Computed values

Task: estimate the r²SCAN+rVV10 on r²SCAN geometries result for an added Ni atom in a-La2O3 (in the 0 charge state, mean over the most stable site of each cell) (remark: not checked against measurements; a learned potential made the glass; charge or spin leaves the guest in some cells; the glass settled further in some cells).
Answer: E_sol (ref. bulk Ni) 0.95 eV and solution energy relative to a free Ni atom -3.89 eV

Task: estimate the PBE0-D3(BJ) on r²SCAN+rVV10 geometries result for one Ar atom in La2Si2O7 with an amorphous structure (most stable location in one simulation box, center-to-nearest-atom distance in undisturbed glass: 2.63 Å, shortest contact: Ar···O 2.80 Å) (remark: not checked against measurements; a learned potential made the glass).
Answer: E_sol (vs. free gas, < 0 if bound) 0.19 eV

Task: estimate the HSE06 on r²SCAN geometries result for an added Co atom in a-Y2Si2O7 (net charge +2, Fermi energy at midgap, cell average over ground-state sites) (remark: not checked against measurements; a learned potential made the glass).
Answer: solution energy relative to a free Co atom -3.36 eV

Task: estimate the PBEsol on r²SCAN geometries result for a chromium interstitial defect (Cr_i) in Hf1 N1 [Fm-3m, No. 225] (remark: not checked against measurements).
Answer: dissolution energy of Cr, referenced to bulk Cr 8.18 eV

Task: estimate the RPBE on r²SCAN geometries result for an added W atom in a-Ru46W28N26 (initially placed in the largest voids and relaxed, averaged over sites) (remark: not checked against measurements; a learned potential made the glass).
Answer: E_sol (ref. bulk W) 0.50 eV

Q: What does optB86b-vdW on r²SCAN geometries give for lanthanum replacing silicon (La_Si) in Ni1 Si2 [Fm-3m, No. 225] (remark: not checked against measurements)?
A: The La impurity formation energy, referenced to bulk La and bulk Si is 2.52 eV.

Q: What does PBEsol on rescaled r²SCAN geometries give for interstitial F in ZrC [Fm-3m] (most stable site, F taken from HF with release of H2) (remark: not checked against measurements)?
A: The dissolution energy neglecting zero-point vibrations is 2.15 eV and the solution energy including r2SCAN zero-point energy is 2.09 eV.

Task: estimate the DD-PBE0 on r²SCAN geometries result for an added Pt atom in a-HfO2 (net charge -1, Fermi energy at midgap, cell average over ground-state sites) (remark: not checked against measurements; a learned potential made the glass; the glass settled further in some cells).
Answer: solution energy relative to a free Pt atom -1.01 eV

Task: estimate the PBEsol on r²SCAN geometries result for nickel replacing titanium (Ni_Ti) in Si2 Ti1 [Cmcm, No. 63] (remark: not checked against measurements).
Answer: Ni impurity formation energy, referenced to bulk Ni and bulk Ti 2.48 eV

Task: estimate the PBEsol on r²SCAN geometries result for an added Al atom in a-Ta2N (initially placed in the largest voids and relaxed, averaged over sites) (remark: not checked against measurements; a learned potential made the glass; the glass settled further at some sites; an estimate, as the glass settled further at some sites).
Answer: E_sol (ref. bulk Al) 0.08 eV

Task: estimate the r²SCAN+rVV10 on rescaled r²SCAN geometries result for a fluorine interstitial defect (F_i) in C1 Hf1 [Fm-3m, No. 225] (most stable configuration, F on the site of a displaced C atom, 6 Hf and 1 C neighboring F, host C left off lattice positions, F from HF with H2 evolution) (remark: not checked against measurements).
Answer: dissolution energy neglecting zero-point vibrations 2.94 eV and solution energy including r2SCAN zero-point energy 2.88 eV

Q: What does rev-vdW-DF2 on r²SCAN+rVV10 geometries give for one triplet O2 molecule in Y2O3 with an amorphous structure (energetically preferred site in one glass model, centered 1.74 Å from the nearest atom of the unperturbed network, closest approach O–O at 2.43 Å) (remark: not checked against measurements; a learned potential made the glass; bonds of the glass change; the search can miss sites where the gas takes an electron or reacts; the gas is partly an ion, which semilocal DFT favours)?
A: The E_sol (vs. free gas, < 0 if bound) is 0.39 eV.

Task: estimate the r²SCAN+rVV10 result for one triplet O2 molecule in amorphous HfAl2O5 (at one cell's lowest site, centred 0.75 Å from the nearest atom of the undisturbed glass, closest contact O to Al 2.02 Å) (remark: not checked against measurements; a learned potential made the glass; bonds of the glass change; the search can miss sites where the gas takes an electron or reacts; the gas is partly an ion, which semilocal DFT favours; some of the gas's spin passes to the glass).
Answer: E_sol (vs. free gas, < 0 if bound) 0.18 eV and solution-energy zero-point correction ΔE_ZPE 0.07 eV

Q: What does DD-PBE0 on r²SCAN geometries give for an added Co atom in a-Zr2Al2O7 (net charge +2, Fermi energy at midgap, cell average over ground-state sites) (remark: not checked against measurements; a learned potential made the glass)?
A: The solution energy relative to a free Co atom is -3.87 eV.

Q: What does RPBE on rescaled r²SCAN geometries give for S trapped at a vacancy of Ta in TaN [P-62m] (the lowest of the inequivalent Ta sites, S next to 1 Ta and 3 N, including the vacancy's formation, S taken from S2 gas, removed Ta referred to the pure element) (remark: not checked against measurements)?
A: The dissolution energy neglecting zero-point vibrations is 4.58 eV and the solution energy including r2SCAN zero-point energy is 4.60 eV.

Task: estimate the rev-vdW-DF2 on r²SCAN+rVV10 geometries result for one Cl2 molecule in GeS2 with an amorphous structure (most stable location in one simulation box, center-to-nearest-atom distance in undisturbed glass: 3.15 Å, shortest contact: Cl···S 3.07 Å) (remark: not checked against measurements; a learned potential made the glass; for the intact gas, which may also react with the glass).
Answer: E_sol (vs. free gas, < 0 if bound) -0.58 eV

Q: What does RPBE on rescaled r²SCAN geometries give for Br bound to the Ti vacancy in N1 Ti2 [P4_2/mnm, No. 136] (Br neighbouring 4 N and 5 Ti, vacancy creation included, Br from HBr precursor giving off H2, Ti removed to its elemental phase) (remark: not checked against measurements)?
A: The dissolution energy neglecting zero-point vibrations is 4.82 eV and the solution energy including r2SCAN zero-point energy is 4.83 eV.

Q: What does PBEsol on r²SCAN geometries give for an added Li atom in a-Ru37Ta37N26 (initially placed in the largest voids and relaxed, averaged over sites) (remark: not checked against measurements; a learned potential made the glass)?
A: The E_sol (ref. bulk Li) is -0.32 eV.

Q: What does HSE06 on r²SCAN geometries give for an added Rh atom in a-CaMgSi2O6 (net charge +1, Fermi energy at midgap, cell average over ground-state sites) (remark: not checked against measurements; a learned potential made the glass)?
A: The solution energy relative to a free Rh atom is -2.39 eV.

Task: estimate the optB86b-vdW on r²SCAN geometries result for osmium replacing titanium (Os_Ti) in B2 Ti1 [P6/mmm, No. 191] (chemical potentials bounded by the elemental phases or spontaneous vacancy formation, competing compounds not considered) (remark: not checked against measurements; may not be converged with the cell's size).
Answer: dissolution energy of Os from bulk Os (Ti-rich) 4.46 eV and dissolution energy of Os from bulk Os (B-rich) 1.17 eV

Q: What does RPBE on r²SCAN geometries give for beryllium at a substitutional site (Be_Ir) in Ir [Fm-3m, No. 225] (remark: not checked against measurements)?
A: The dissolution energy of Be, referenced to bulk Be is -0.37 eV.

Task: estimate the RPBE on r²SCAN geometries result for tin replacing ruthenium (Sn_Ru) in Ru1 Si1 [Pm-3m, No. 221] (remark: not checked against measurements; may not be converged with the cell's size).
Answer: Sn impurity formation energy, referenced to bulk Sn and bulk Ru 5.71 eV

Q: What does PBEsol on r²SCAN geometries give for germanium replacing silicon (Ge_Si) in Rh1 Si1 [Pnma, No. 62] (remark: not checked against measurements)?
A: The Ge impurity formation energy, referenced to bulk Ge and bulk Si is 0.67 eV.

Q: What does r2SCAN give for tin replacing niobium (Sn_Nb) in N3 Nb4 [I4/mmm, No. 139] (most favorable crystallographically distinct site, rich conditions limited only by the pure elements or spontaneous vacancies, no other intermetallics or compounds included) (remark: not checked against measurements)?
A: The dissolution energy of Sn from bulk Sn (Nb-rich) is 4.23 eV and the dissolution energy of Sn from bulk Sn (N-rich) is 2.60 eV.